Simulation summary

formula  symmetry  method  result
tetragonal CmSbSe  P4/nmm  r2SCAN+rVV10  Sb-site Vzz -41.6 ×10²¹ V/m²; η of the EFG at Sb 0.00; absolute value of eQV_zz/h at the antimony nucleus 546 MHz; highest NQR transition frequency for Sb 164 MHz; Se-site Vzz -5.59 ×10²¹ V/m²; η of the EFG at Se 0.02
rhombohedral PbGe(BO3)2  R-3  r²SCAN  average Bader volume per Pb atom 20.8 Å3; average Bader volume per Ge atom 5.9 Å3; average Bader volume per B atom 1.6 Å3; average Bader volume per O atom 13.4 Å3
orthorhombic NaSr2BiS4  Imma  r2SCAN + SOC  Eg (r2SCAN+SOC) 1.65 eV
triclinic C24H30B2N2O2  P-1  r2SCAN+rVV10 shifted to the HSE06 gap  n (λ = 589 nm, E at 41° to c) 1.63; index of refraction at 47° to the b-axis for a wavelength of 589 nm 1.94; refractive index n at 30° from [100] (λ = 589 nm) 2.43
monoclinic Y4Rh2Zn5  P2/m  r²SCAN  (ρλ)_max (worst transport axis) 15.5 ×10⁻¹⁶ Ω m²
orthorhombic BaCu2Ga3  Cmcm  r²SCAN  Ba-site Vzz -10.9 ×10²¹ V/m²; η of the EFG at Ba 0.18; absolute value of eQV_zz/h at the barium nucleus 62.2 MHz; highest NQR transition frequency for Ba 31.3 MHz; Cu-site Vzz -1.61 ×10²¹ V/m²; η of the EFG at Cu 0.75
monoclinic Ba12RhAu5  C2/m  r2SCAN+rVV10  plasma frequency 1.79 eV; Fermi velocity vF (rms) 2.85 ×10⁵ m/s; ρλ 49.0 ×10⁻¹⁶ Ω m²; ħω_p,min 1.56 eV; maximum plasma frequency 2.15 eV; product of bulk resistivity and mean free path (ρ0λ) along the optimal axis 34.1 ×10⁻¹⁶ Ω m²
monoclinic Pd8Al2Se  C2/m  r²SCAN  (ρλ)_max (worst transport axis) 23.2 ×10⁻¹⁶ Ω m²
trigonal RbTlBiBr6  P312  HSE06  max abs(m) in Tl atomic spheres 0.29 Bohr magnetons
Mg16TiAl12  I-43m  r²SCAN  Ti 3d orbital occupancy per atom 3.0; centre of gravity of the occupied Ti 3d states with respect to the Fermi energy -1.37 eV; Al 3p orbital occupancy per atom 3.0; centre of gravity of the occupied Al 3p states with respect to the Fermi energy -3.33 eV
tetragonal MgNb2Ir2  P4/mbm  r²SCAN  (ρλ)_max (worst transport axis) 18.8 ×10⁻¹⁶ Ω m²
hexagonal Y10Ge3Si3  P-62m  r²SCAN  average volume per atom 25.0 Å^3/atom
K2UGeO6  P42/m  r2SCAN + SOC  energy separation of the spin-split valence bands 0.00 meV; valence-band spin-splitting constant 0.00 eV Å; conduction-band spin splitting 0.00 meV; SOC-induced spin-splitting parameter α (conduction band) 0.00 eV Å
tetragonal MgTi2FeIr2Al2  P-4m2  r²SCAN  plasma frequency 2.50 eV; Fermi velocity vF (rms) 2.74 ×10⁵ m/s; ρλ 22.7 ×10⁻¹⁶ Ω m²; ħω_p,min 2.30 eV; maximum plasma frequency 2.60 eV; product of bulk resistivity and mean free path (ρ0λ) along the optimal axis 20.9 ×10⁻¹⁶ Ω m²
orthorhombic FrSr(BH4)3  P2_12_12  r²SCAN  average Bader volume per Fr atom 43.4 Å3; average Bader volume per Sr atom 18.0 Å3; average Bader volume per B atom 3.7 Å3; average Bader volume per H atom 10.5 Å3
monoclinic TlCuIF2  P2_1/m  r²SCAN  net magnetization 0.20 μ_B/atom